Calculations on Ag9 Ba1 Sr2 [R-3m] with r2SCAN yield an electrons per atom (filled shells, Ba 5p) of 6.0, a band centre from the Fermi level (filled shells, Ba 5p) of -14.10 eV, an electrons per atom (filled shells, Ag 4d) of 9.9 and a band centre from the Fermi level (filled shells, Ag 4d) of -4.83 eV.